Computed values

| crystal | space group | case | method | remark | result |
|---|---|---|---|---|---|
| tetragonal Ba2Ca2SbBiS | I4mm, tetragonal | (100) slab, film thickness 13.0 Å | PBEsol | - | work function 2.85 eV |
| ScBi2SbSe6 | Cm | sheet, 2 layers | r²SCAN | doubtful | ionization energy 5.88 eV |
| cubic tungsten aluminum selenide (W4AlSe8) | F-43m, cubic | (001) slab, film thickness 10.1 Å | HSE03 | - | work function 4.69 eV |
| monoclinic ordered In0.75Ga0.25Se0.75S0.25 | Pm, monoclinic | - | SevenNet-l3i5+D3(BJ) (machine-learned potential) | - | lowest optical phonon at the zone centre (negative if imaginary) 31.35 cm⁻¹ |